compound; symmetry; method; Sb EFG Vzz [10²¹ V/m²]; Sb quadrupolar asymmetry parameter ηQ; highest nuclear quadrupole resonance frequency of ¹²¹Sb [MHz]
BaPtSb; No. 187; r2SCAN+rVV10; -14.05; 0.00; 55.3
Cs2BiSb; P212121; r2SCAN+rVV10; -42.37; 0.49; 159.93